Calculated properties

An O atom (in C4H13N2OSn; bonded to H and Sn, and to Ga of the surface) of the adsorbed product of the step O-Sn(NMe2)3* + H2O → O-Sn(NMe2)2(OH)* + HNMe2 (earlier: Sn(NMe2)4 binds at O-H and loses NMe2 as HNMe2) on hydroxylated β-Ga2O3(010) surface with 5.8 terminal and 5.8 bridging OH groups per nm² (areal coverage of 0.73 per square nanometer) was studied in r2SCAN on r2SCAN+rVV10 geometries (remark: the product may have lower forms), where its Bader charge of O (ground state) equals -1.28 e, its Bader charge of O (with the core hole, counting its charge) equals -0.80 e and its adsorbate's gain of Bader electrons with the core hole (which overstates the charge transfer) equals 0.24.